According to transition-state theory on HSE06-D3(BJ)//r2SCAN+rVV10, the reaction Ru(cymene)(chd·H)* + H2 → RuH(cymene)* + chd·H2 on a-HfO2:OH (6.7 per nm²) with O-Ru(cymene)(chd·H)* from the O-H* + Ru(cymene)(chd) step (in-plane cell area 1.19 nm², pressure of the gas 10 Pa) (remark: not checked against measurements; a lower path may exist; an unconfirmed saddle; one patch of a glass that a learned potential made; with estimated vibrations) has an Ea(from adsorbed state, 250 °C) in the Arrhenius rate law of 1.28 eV, a log10 k_fwd (k_fwd in s⁻¹, adsorbed reactant) at 250 °C of 0.2, a log10 of the reverse rate constant in s⁻¹ at 250 °C of 12.8 and a log10 γ (γ = reaction probability per collision) at 250 °C of -12.7.
At the transition-state theory on r2SCAN+rVV10 level, bis(ethylcyclopentadienyl)ruthenium adsorbed on a full inhibitor layer of (dimethylamino)dimethyl(octyl)silane (bound by SiMe2(nOct)(NMe2) + H* → SiC10H23* + C2H7N; 2.8 per nm²) on amorphous SiO2 surface with an OH density of 4.1 nm⁻² (in-plane cell area 1.45 nm², pressure of the gas 10 Pa) (remark: not checked against measurements; one patch of a glass that a learned potential made; the slab has a lower form; with estimated vibrations) shows a log10 θ_mol,eq (fractional, non-reactive) at 250 °C of -4.8.
At the transition-state theory on ωB97M-V//r2SCAN+rVV10 level, Mo(CO)6 adsorbed on a full inhibitor layer of octylphosphonic acid (bound by OctPO3H2 → OctPO3H2*; 4.5 per nm²), less one molecule per cell, on amorphous Al2O3 with 7.2 OH per nm² (1.11 nm² cell, gas at 10 Pa) (remark: not checked against measurements; one patch of a glass that a learned potential made; the reference layer relaxed to a lower form; the slab has a lower form; with estimated vibrations) shows a log10 θ_mol,eq (fractional, non-reactive) at 250 °C of -6.7.
At the transition-state theory on r2SCAN+rVV10 (no better than guessing on published processes) level, the initial uptake of bis(acetylacetonato)dioxomolybdenum with no inhibitor on TiN(111), with a full layer of O in the places of the next N, and H on one O in three versus amorphous Si3N4 with 4.3 NH2 and 4.3 NH per nm² (precursor partial pressure 10 Pa) (remark: this method missed its lab check on sticking probabilities; first steps on ideal surfaces, not a film's selectivity; one patch of a glass that a learned potential made; the slab has a lower form; this approach missed its lab check on selectivity; uptake on Si3N4 may be too low; uptake on oxidised TiN may be too low) shows a base-10 logarithm of the oxidized-TiN-to-Si3N4 uptake rate ratio at 250 °C of -4.8 and a base-10 logarithm of the oxidized-TiN-to-Si3N4 uptake rate ratio at 350 °C of -4.2.
At the RPBE//r2SCAN+rVV10 level, the reaction C2H3O2* + H2O → AcOH + OH* at a full inhibitor layer of acetic acid (bound by AcOH + OH* → C2H3O2* + H2O; 3.8 per nm²) on amorphous RuO2 film on Ru(0001) bearing 3.8 OH/nm² (model of the native oxide on Ru) (surface cell area 1.57 nm²) (remark: r2SCAN+rVV10 missed its lab check on layers' densities and losses; a structure isn't fully relaxed; its electronic state is in doubt; one patch of a glass that a learned potential made; other bonds change too) shows an adsorbed-product state energy with respect to the isolated reactants of 0.60 eV and a reaction energy for desorption of the gaseous product of -0.33 eV.
At the transition-state theory on r2SCAN+rVV10 level, the reaction LaCp3 → C15H14La* + H* (by C-H scission, with the H going to the surface's N; LaCp3 = tris(cyclopentadienyl)lanthanum) on TiN (100), bare (in-plane cell area 1.16 nm², pressure of the gas 10 Pa) (remark: this method missed its lab check on sticking probabilities; with estimated vibrations) shows a log10(ν / s⁻¹) of the reaction out of the adsorbed state at 250 °C of 13.6 and a log10 k_fwd (k_fwd in s⁻¹, adsorbed reactant) at 250 °C of 7.7.
According to transition-state theory on optB88-vdW//r2SCAN+rVV10, the reaction ZrCl4 → ZrCl3* + Cl* at a full inhibitor layer of butanethiol (bound by BuSH → C4H9S* + ½ H2; 6.1 per nm²) on bare W(110) surface (in-plane cell area 1.48 nm², pressure of the gas 10 Pa) (remark: not checked against measurements; from a constrained structure, not a true saddle; the final products' energy is unknown; the top may be a constrained point on the way into the layer; with estimated vibrations) has a log₁₀ of the net reaction rate per surface site (s⁻¹) at 150 °C, side reactions ignored of -44.3, a log₁₀ of the net reaction rate per surface site (s⁻¹) at 250 °C, side reactions ignored of -35.9 and a log₁₀ of the net reaction rate per surface site (s⁻¹) at 350 °C, side reactions ignored of -30.2.
At the r2SCAN+rVV10 level, the reaction [C4H9S]* + Cu(hfac)2 → hfac* + [C4H9S]Cu(hfac)* (Cu(hfac)2 = bis(hexafluoroacetylacetonato)copper) at a full inhibitor layer of butanethiol (bound by BuSH → C4H9S* + ½ H2; 6.1 per nm²) on bare Cu(111) surface (surface cell area 1.48 nm²) (remark: not checked against measurements; a product has no bond to the surface, and might desorb; a surface atom is drawn up, over an unknown barrier) shows an adsorbed-product state energy with respect to the isolated reactants of 0.76 eV and an overall reaction energy, separated reactants to separated products of 3.62 eV.
At the transition-state theory on HSE06-D3(BJ)//r2SCAN+rVV10 level, the reaction N-H* + Mn(iPr-amd)2 → N-Mn(iPr-amd)* + HiPr-amd (Mn(iPr-amd)2 = bis(N,N'-diisopropylacetamidinato)manganese) on amorphous Si3N4 with 4.3 NH2 and 4.3 NH per nm² (2.33 nm² cell, gas at 10 Pa) (remark: r2SCAN+rVV10 missed its lab check on sticking probabilities; a higher saddle may lie on the way; its edge-sharing tetrahedra may be unusually reactive; one patch of a glass that a learned potential made; the adsorbed molecule has a nearly broken bond; the slab has a lower form) shows an Ea(from adsorbed state, 250 °C) in the Arrhenius rate law of 0.11 eV and a log10 k_fwd (k_fwd in s⁻¹, adsorbed reactant) at 250 °C of 11.9.
At the transition-state theory on r2SCAN+rVV10 level, the reaction Ru(EtCp)* + H2 → RuH* + EtCpH on Si(100)-(2×1), with one H on each dimer atom, carrying the product of Si-H* + Ru(EtCp)(dmpd) → Si-Ru(EtCp)* + Hdmpd (in-plane cell area 1.18 nm², pressure of the gas 10 Pa) (remark: not checked against measurements; the reference surface relaxed to a lower form; the saddle may be that of another motion) shows an Ea(from adsorbed state, 250 °C) in the Arrhenius rate law of 0.43 eV, a log10(ν / s⁻¹) of the reaction out of the adsorbed state at 250 °C of 11.1, a log10 k_fwd (k_fwd in s⁻¹, adsorbed reactant) at 250 °C of 7.0 and a log10 of the forward turnover frequency in s⁻¹ at 250 °C, neglecting the reverse reaction of 2.0.
According to transition-state theory on HSE06-D3(BJ)//r2SCAN+rVV10, the reaction Ru(acac)2(CO)2 → RuC12H14O6* (in which its C bonds to the surface's O; Ru(acac)2(CO)2 = bis(acetylacetonato)dicarbonylruthenium) on amorphous TiO2 surface with an OH density of 4.1 nm⁻² (in-plane cell area 1.46 nm², pressure of the gas 10 Pa) (remark: r2SCAN+rVV10 missed its lab check on sticking probabilities; a lower, reacted state exists; one patch of a glass that a learned potential made; the product can fall back, so it assumes a further step that takes 1 s; with estimated vibrations) has a log₁₀ of the net reaction rate per surface site (s⁻¹) at 150 °C, side reactions ignored of -9.9, a log₁₀ of the net reaction rate per surface site (s⁻¹) at 250 °C, side reactions ignored of -11.1, a log₁₀ of the net reaction rate per surface site (s⁻¹) at 350 °C, side reactions ignored of -12.1 and a log₁₀ of the net reaction rate per surface site (s⁻¹) at 450 °C, side reactions ignored of -12.9.
According to optB88-vdW//r2SCAN+rVV10, H2 adsorbed on a full inhibitor layer of acetic acid (bound by AcOH → C2H3O2* + ½ H2; 6.8 per nm²) on bare Co(0001) (1.47 nm² cell) (remark: r2SCAN+rVV10 missed its lab check on layers' densities and losses; includes a rearrangement of the surface) has an adsorption energy of the intact molecule, negative when bound of 0.14 eV.